First-principles data

NbPtS2Se2, two-dimensional crystal by DFT-PBEsol => density of states within about 0.2 eV of the Fermi level 0.511 states/eV per atom
hexagonal PtAu (P-6m2, #187), under biaxial strain of +2.25% in the (0001) plane by DFT-PBEsol (remark: doubtful) => density of states within about 0.2 eV of the Fermi level 0.591 states/eV per atom, energy relative to the unstrained cell 16.74 meV/atom
cubic Ba2TiSnO6 (Fm-3m, #225) by DFT-r2SCAN (remark: doubtful: it includes the strain energy of another functional's geometry) => formation energy -2.95 eV per atom
cubic Cu2O (Pn-3m, #224) by HSEsol => theoretical smallest direct gap 2.076 eV; vs expt.: band gap 2.17 eV (300 K, direct)
MnPtSb (F-43m) by DFT-PBEsol => lowest optical phonon at the zone centre (negative if imaginary) 169.2 cm⁻¹
orthorhombic FeNi3B2 (Fmm2, #42), +2% uniaxial deformation along [010] by DFT (LDA) (remark: not the ground state) => magnetic moment 0.28 μB per atom
tetragonal ordered CdSnSe0.5Te1.5 (P4/mmm, #123) by MACE-MPA-0 (machine-learned potential) => elastic constant C44 14.51 GPa
tetragonal SrScB4C4 (P4/m, #83), -3% uniaxial deformation along [110] by DFT-r2SCAN => density of states within about 0.2 eV of the Fermi level 0.093 states/eV per atom
tetragonal Cr2Fe2C (P4/mmm, #123), -1% uniaxial deformation along [001] by LAK (remark: doubtful: the average over energy may be far from the value at the Fermi level itself, and can even change the other way) => density of states within about 0.2 eV of the Fermi level 0.789 states/eV per atom
stishovite (SiO2) (P4_2/mnm, #136) by DFT-PBE => bulk modulus 268 GPa; vs expt.: bulk modulus 306 GPa (stishovite, isothermal)
Cs4HfTiCl12 (R-3m) by DFT-PBE (remark: without LO-TO splitting) => highest zone-center phonon 350 cm⁻¹
trigonal AuSbBiCl (P3m1, #156) by r2SCAN+rVV10 (remark: doubtful) => density of states within about 0.2 eV of the Fermi level 0.316 states/eV per atom
monoclinic ordered Ga0.4Al0.6P0.4As0.6 (Cm, #8), under biaxial strain of +1.2% in the (001) plane by PET-OMat-S (machine-learned potential) => volume 22.8 Å³ per atom
tetragonal Li2VSe2 (P-4m2, #115) by DFT-PBEsol => lattice constant a 4.161 Å, lattice constant c 5.926 Å, density 3.606 g/cm³, mean distance to the nearest neighbour 2.525 Å
rhombohedral ordered Ga0.75Al0.25P0.75As0.25 (R3m, #160), under biaxial strain of +3% in the (0001) plane by PET-OMAD-S+D3(BJ) (machine-learned potential) => energy relative to the unstrained cell 18.58 meV/atom, mean in-plane stress, positive in tension 4.755 GPa
GaN, under biaxial strain of +1.6% in the (10-10) plane by GW (G₀W₀@PBEsol) => theoretical band gap 2.52 eV; vs expt.: unstrained GaN (2H, P63mc): band gap 3.39 eV (300 K)